We ran hybrid DFT (HSE06) on lanthanum indium oxide in P63/mmc and found that its computed VBM–CBM gap is 3.7 eV.
We ran hybrid DFT (HSE06) on MnLiP in P4/nmm and found that its computed VBM–CBM gap is 1.4 eV.